Calculated properties

1. Ta2AuAg [Pmma, #51]: DFT (PBEsol) formation energy 0.1 eV/atom
2. La2Y2PtCu3 [Cm, #8]: DFT (PBEsol) formation energy -0.4 eV/atom